Ca4CdSe5 (space group R3m) by DD-r2SCANH with spin-orbit coupling → computed VBM–CBM gap 3.22 eV
ordered Ga0.25Al0.75N (space group Cm) by Boltzmann equation in r2SCAN → coherence fraction κ_C/(κ_P + κ_C) at 300 K from r2SCAN BTE calculations 0.00 %, max-to-min anisotropy ratio of the phonon thermal conductivity at 300 K from r²SCAN BTE calculations 1.41, 300 K lattice thermal conductivity (LTC) in the lowest-κ direction from r2SCAN Boltzmann transport calculations 122.75 W/(m·K), average relative linewidth ⟨Γ/ω⟩ at 300 K from the r2SCAN phonon Boltzmann equation 0.30 %, κ_l,avg at T = 300 K (r²SCAN) 145.0 W/(m·K)
ordered SrSe0.75S0.25 (space group Pm-3m), temperature: 300, grain: 20 by r2SCAN+rVV10 → lattice thermal conductivity along [001] at 300 K obtained by solving the BTE with r2SCAN force constants 9.89 W/(m·K)
pyrite-type CdSe2 (space group Pa-3) by AMSET without the carriers' screening of phonons (r2SCAN's bands fitted to HSE06's, with spin-orbit coupling) → AMSET-calculated electron mobility μ_e at 600 K 13 cm²/Vs, n-type PF_max at 600 K calculated with AMSET 17.7 μW/(cm K²), Seebeck coefficient calculated with AMSET at 600 K and an electron concentration of 10¹⁹ cm⁻³ -462 μV/K, peak dimensionless figure of merit for electron carriers at 600 K with an assumed phonon thermal conductivity κ_ph 0.69, AMSET electron mobility along the second-best axis at 600 K 13 cm²/Vs, inverse electron lifetime due to polar phonons in the impurity-free crystal at 600 K 191.7 per ps